| Formula | Space group | System | Method | Calculated band gap [eV] |
|---|---|---|---|---|
| Cr3TaCN3 | P3m1 | - | PBEsol | 0.0 |
| WNb3O8 | #10 | -1% (001) biaxial strain | SCAN | 0.0 |